First-principles data

monoclinic ordered Cs0.5K0.5CdAs0.75P0.25 (Cm, no. 8) by vdW-DF2 (remark: doubtful: it includes the strain energy of another functional's geometry) → CsKCd2P2–CsKCd2As2 mixing energy (P-3m1 endmembers as reference) 2.794 meV/atom